Simulation summary

compound; symmetry; system; theory; remark; surface energy [J/m²]
potassium yttrium telluride (KYTe₂); #166; (101̄0) slab, 5.1 Å film; DFT-LDA; doubtful: it includes the strain energy of another functional's geometry; 0.66
intermetallic MgNiSn₂ (100); #65; 11.5 Å film; MACE-MPA-0 (machine-learned potential); -; 0.68
strontium bismuth arsenide (SrBiAs); #63; (001) slab, 8.7 Å film; HSE12; doubtful: it includes the strain energy of another functional's geometry; 0.27
HfBa₂OS₃ (010); #71; 12.4 Å film; TM; doubtful: it includes the strain energy of another functional's geometry; 0.79